Crystal  Symmetry  System  Theory  Remark  Result
Al1 Pd5 Pt2  Pbam, No. 55  -  rVV10  -  density of states within about 0.4 eV of the Fermi level 1.050 states/eV per atom
Cu1 Ga1 Pt2  I4/mmm, No. 139  neutral Cu on the Pt site, 32-atom simulation cell  DFT-PBEsol  -  density of states within about 0.4 eV of the Fermi level 0.261 states/eV per atom
Se4 Te2 Zr3  -  atomically thin sheet  DFT-PBEsol  -  density of states within about 0.4 eV of the Fermi level 0.244 states/eV per atom
Al2 Si2 Yb1  P-3m1, No. 164  neutral Al-site vacancy, 30-atom simulation cell  DFT-PBEsol  doubtful: the average over energy may be far from the value at the Fermi level itself, and can even change the other way  density of states within about 0.4 eV of the Fermi level 2.437 states/eV per atom
Au9 Ti1  C2/m, No. 12  neutral Au-site vacancy (site 1 of 5), 30-atom simulation cell  DFT-HSE06  -  density of states within about 0.4 eV of the Fermi level 0.354 states/eV per atom
Mo1 Nb1 Ti1  P3m1, No. 156  W substituting for Mo, 1 out of 9  HISS  -  density of states within about 0.4 eV of the Fermi level 0.742 states/eV per atom
Rh2 Ti2 Y1  I4/mmm, No. 139  neutral H at an interstitial site, 25-atom simulation cell  DFT-HSE06  -  density of states within about 0.4 eV of the Fermi level 0.699 states/eV per atom
Co1 Mo6 Ti1  C2/m, No. 12  neutral Mo-site vacancy (next to 2 Co, 10 Mo and 2 Ti), 24-atom simulation cell  DFT-r2SCAN  -  density of states within about 0.4 eV of the Fermi level 0.804 states/eV per atom; spin polarisation near the Fermi level 7.04 %; net spin moment of the cell 6.058 μB; largest spin moment on one atom 1.845 μB
B3 Ru2  P6_3/mmc, No. 194  In substituting for Ru, 1 out of 16  DFT-PBEsol  -  density of states within about 0.4 eV of the Fermi level 0.255 states/eV per atom
Ba1 Ca1 Mg1 Zn1  F-43m, No. 216  neutral C at an interstitial site, 32-atom simulation cell  r²SCAN+SOC  -  density of states within about 0.4 eV of the Fermi level 0.785 states/eV per atom
NbPtCu3Ni  R3m  -  DFT-r2SCAN  doubtful: the average over energy may be far from the value at the Fermi level itself, and can even change the other way  density of states within about 0.4 eV of the Fermi level 0.480 states/eV per atom
As1 La1 Pt1  P6_3/mmc, No. 194  P substituting for As, 1 out of 12  HSEsol  -  density of states within about 0.4 eV of the Fermi level 0.234 states/eV per atom
Ba2 La1 Pd4 Sn3  C222, No. 21  Ca substituting for Ba, 1 out of 6  DFT-r2SCAN  -  density of states within about 0.4 eV of the Fermi level 0.557 states/eV per atom
Al1 Ca1 Cu1 Zn1  R3m, No. 160  neutral Cu-site vacancy, 32-atom simulation cell  DFT-HSE06  -  density of states within about 0.4 eV of the Fermi level 0.336 states/eV per atom
Cu3 In2 Pd3  Pmmm, No. 47  Pt substituting for Pd (site 2 of 3), 1 out of 12  r²SCAN+SOC  -  density of states within about 0.4 eV of the Fermi level 0.306 states/eV per atom
L10 CoPt  P4/mmm  As substituting for Co, 1 in 16  N12  -  density of states within about 0.4 eV of the Fermi level 1.210 states/eV per atom; spin polarisation near the Fermi level -60.44 %; largest spin moment on one atom 1.808 μB
Hf2ZrV2Se10  C2/m  P substituting for Se (next to 2 Hf and 1 V), 5% P  vdW-DF2  doubtful: the cells may differ in a second way, such as a distortion that only some of them made, so their differences needn't come from the stated change  density of states within about 0.4 eV of the Fermi level 0.410 states/eV per atom; spin polarisation near the Fermi level 58.66 %; net spin moment of the cell 3.656 μB
Pt1 Sn2 Ti6  P-62m, No. 189  neutral Pt on the Ti site (14-fold site), 27-atom simulation cell  DFT-r2SCAN  -  density of states within about 0.4 eV of the Fermi level 0.962 states/eV per atom
Ba3TiAl2O9  P-3m1  -  DFT-r2SCAN  doubtful: the average over energy may be far from the value at the Fermi level itself, and can even change the other way  density of states within about 0.4 eV of the Fermi level 0.711 states/eV per atom
tetragonal VIr  -  Zn substituting for vanadium, 1 out of 16  DFT-r2SCAN  -  density of states within about 0.4 eV of the Fermi level 0.990 states/eV per atom
Ni6 Sb1 Si1  P4/mmm, No. 123  Bi substituting for Sb, 1 out of 4  DFT-PBEsol  -  density of states within about 0.4 eV of the Fermi level 0.645 states/eV per atom
Co1 Cr4 In1 Se8  I-4m2, No. 119  P substituting for Se (next to 3 Cr and 1 In), 1 out of 16  DFT-PBEsol  -  density of states within about 0.4 eV of the Fermi level 0.413 states/eV per atom; spin polarisation near the Fermi level 73.52 %; net spin moment of the cell 18.64 μB; largest spin moment on one atom 2.832 μB
Co1 Fe1 Sn4  I422, No. 97  neutral Sn-site vacancy, 24-atom simulation cell  vdW-DF-cx  -  density of states within about 0.4 eV of the Fermi level 0.804 states/eV per atom; spin polarisation near the Fermi level -38.33 %; largest spin moment on one atom 2.046 μB
Nb5 Se4  I4/m, No. 87  vanadium substituting for Nb (7-fold site), 1 out of 15  DFT-PBEsol  -  density of states within about 0.4 eV of the Fermi level 0.580 states/eV per atom
Au1 Mg1 Pd1 Zn5  C2/m, No. 12  -  HSE12s+SOC  -  density of states within about 0.4 eV of the Fermi level 0.266 states/eV per atom
Mn1 Si2 Zr6  P-62m, No. 189  Bi substituting for Si, 16.7% Bi substitution  DFT-r2SCAN  -  density of states within about 0.4 eV of the Fermi level 0.988 states/eV per atom
titanium phosphide  I4_1md, No. 109  -  DFT-r2SCAN  -  density of states within about 0.4 eV of the Fermi level 0.509 states/eV per atom; spin polarisation near the Fermi level -4.73 %; largest spin moment on one atom 0.543 μB
Pt2Cu3  C2/m  neutral B interstitial, 30-atom cell  DFT-HSE06  -  density of states within about 0.4 eV of the Fermi level 0.319 states/eV per atom
BiGaSnTe  R3m  P substituting for Sn, 1 in 7  rVV10  -  density of states within about 0.4 eV of the Fermi level 0.192 states/eV per atom
Bi1 C1 Sc2 Y1  P2/m, No. 10  -  DFT (LDA)  -  density of states within about 0.4 eV of the Fermi level 0.781 states/eV per atom
Sc5 Se4  I4/m, No. 87  -  BEEF-vdW  -  density of states within about 0.4 eV of the Fermi level 0.864 states/eV per atom
TiIrSi  P31m  neutral Ti vacancy, 27-atom cell  DFT-PBEsol  doubtful: the average over energy may be far from the value at the Fermi level itself, and can even change the other way  density of states within about 0.4 eV of the Fermi level 0.571 states/eV per atom